the gas-phase dissociative ionization e⁻ + NMe → N⁺ + CH3 + 2 e⁻ was studied in B2GP-PLYP-D3(BJ)//ωB97X-D3(BJ) (remark: not checked against measurements), where its 0 K thermochemical threshold energy equals 17.57 eV. Within PBE0-D3(BJ)//ωB97X-D3(BJ), the gas-phase dissociative ionization e⁻ + HfCpCl → HfCp⁺ + Cl + 2 e⁻ (remark: not checked against measurements; a ground state's spin is unsure) is found to have a 0 K thermochemical threshold energy of 11.37 eV.